When Ca replacing Cu (Ca_Cu) (site 1 of 2) in Cu₃Nb₂O₈ (P1̄, No. 2) (1 in 6) is calculated with PBEsol0 (remark: not the ground state), the calculated E_LUMO − E_HOMO is 3.612 eV, the M_tot per cell is 5 Bohr magnetons and the maximum atom-resolved spin moment is 0.763 Bohr magnetons.

We ran r²SCAN on the (112̄0) surface of Co₃AgCu₂ (P3m1, No. 156) (3.8 Å film) and found that its average DOS within approximately ±0.2 eV of the Fermi level is 0.541 states/eV per atom and its maximum atom-resolved spin moment is 2.096 Bohr magnetons.

When the (11-20) surface of BeZn4S5 (R3m) (3.7 Å film) is calculated with HISS, the calculated minimum direct band gap is 4.736 eV.

We ran r²SCAN on Ti substituting for Hf in MgHfFe4 (F-43m) (1 in 4) (remark: doubtful) and found that its unit-cell edge length a is 6.937 Å, its average distance from the impurity site to the 16 nearest atoms is 2.895 Å and its relative change in mean atomic volume is -1.821 %.

When CmCl₃ (P6₃/m, No. 176) is calculated with r²SCAN, the maximum atom-resolved spin moment is 6.778 Bohr magnetons.

We ran PBEsol+DMFT on the (1 0 0) surface of orthorhombic gadolinium nickelate (10.9 Å film) and found that its max. long-lived d moment (PM state) is 0.804 Bohr magnetons, its maximum instantaneous local moment of a d shell is 1.382 Bohr magnetons and its m*/m_band is 4.967.

We ran SCAN+rVV10 on a (001) film of RbTiSe2 (about 8 Å thick (on the ordered crystal's own axes)) and found that its maximum atom-resolved spin moment is 0.891 Bohr magnetons.

When a neutral Ag vacancy (V_Ag) (site 2 of 3) in Ag₅Al (Pmmn, No. 59) (24-atom cell, Al-rich) is calculated with PET-OMAD-S (machine-learned potential), the E_form is 0.8 eV.

We ran r2SCAN+rVV10 on Ni₅Ga₂Si (I4/mmm, No. 139) and found that its average DOS within approximately ±0.2 eV of the Fermi level is 0.461 states/eV per atom.

We ran r2SCAN+SOC on a neutral Te vacancy (V_Te) (site 4 of 7) in HfZr₃SeTe₇ (Pm, No. 6) (24-atom cell) and found that its average DOS within approximately ±0.4 eV of the Fermi level is 0.407 states/eV per atom.

We ran rev-vdW-DF2 on Se replacing Te (Se_Te) (site 2 of 2) in mitrofanovite Pt₃Te₄ (1 in 16) (remark: doubtful: it includes the strain energy of another functional's geometry) and found that its substitution energy is 0.0 eV.

When the (112̄0) surface of indium(I) selenide (In₂Se) (P3̄m1, No. 164) (8.1 Å film) is calculated with LDA, the average DOS within approximately ±0.2 eV of the Fermi level is 0.066 states/eV per atom.

We ran PBEsol on K₂CdSnS₄ (I4̄2m, No. 121) and found that its elastic tensor component C13 is 8.65 GPa, its elastic tensor component C33 is 86.95 GPa, its elastic tensor component C44 is 9.26 GPa, its Hill-averaged Poisson ratio is 0.266, its polycrystalline P-wave velocity is 3.486 km s⁻¹ and its S-wave velocity of the polycrystalline material is 1.968 km s⁻¹.

When the (110) surface of CdHg2Te3 (F222) (4.5 Å film) is calculated with LDA, the work function Φ is 4.7 eV.

When Ba₈SbAs₃H₄ (I4mm, No. 107) is calculated with PBEsol, the conduction-band effective mass is 0.21 m_0.

When the (112̄0) surface of Hg₂Zn₃SeTe₄ (R3m, No. 160) (6.5 Å film) is calculated with PBEsol, the calculated VBM–CBM gap is 1.2 eV.

We ran mBEEF on the (1 1 0) surface of NbAu (P4/mmm, No. 123) (10.0 Å film) and found that its calculated VBM–CBM gap is 0.0 eV.

When Cd2Pb2PAs3 (C2) is calculated with PBEsol, the compression modulus is 51 GPa.

We ran PBEsol on YPt₂Ge (P6₃/mmc, No. 194) and found that its average DOS within approximately ±0.4 eV of the Fermi level is 0.398 states/eV per atom.

When In replacing Au (In_Au) (site 2 of 3) in Ba₂Au₄Ga₃Sn (C222, No. 21) (1 in 12) is calculated with r²SCAN, the unit-cell edge length a is 6.634 Å, the lattice parameter b is 6.637 Å, the unit-cell edge length c is 10.83 Å, the average distance from the impurity site to the 4 nearest atoms is 2.777 Å and the relative change in mean atomic volume is 0.605 %.

We ran PBEsol on the (1 0 1) surface of Fe₅Co₄Pd (P4/m, No. 83) (10.4 Å film) and found that its magnetization M is 2.2 μB per atom.

We ran r²SCAN on the (11-20) surface of Au3Ag2In (P-6m2) (5.9 Å film) and found that its calculated VBM–CBM gap is 0.0 eV.

We ran r2SCAN+rVV10 on ScAlTa2O8 (Cmmm) and found that its conduction-band effective mass is 1.08 m_0.

When the (1 0 0) surface of La₂Rh₂Pd (Immm, No. 71) (6.9 Å film) is calculated with PBEsol, the surface formation energy is 1.3 J m⁻².